TASK gives Hf substituting for Si near the interface of orthorhombic-phase Hf0.5Zr0.5O2(100) on amorphous SiO2 (2.1 Å into the amorphous SiO2 from interface 2, at a site bonded to 4 O) (remark: one site in one model; a metastable level in HSE06; includes a wider rearrangement of the stack; involves a charge at which the stack's own anions bond to each other; not converged with the cell's size; its depth differs with its charge; the same calculation in HSE06 missed its lab check) a CTL (+4/+3) relative to the o-Hf0.5Zr0.5O2 VBM of 1.31 eV, a CTL (+3/+2) relative to the o-Hf0.5Zr0.5O2 VBM of 0.74 eV and a CTL (+2/+1) relative to the o-Hf0.5Zr0.5O2 VBM of 1.43 eV.